First-principles data

PBE+D3(BJ) run on Mo2S2TeSe (R3m), 1 + 1 superlattice (remark: doubtful) finished: static dielectric constant = 16
GGA-PBEsol run on ordered Al0.5Ga0.5N (No. 156), 1 + 1 superlattice finished: static dielectric constant = 9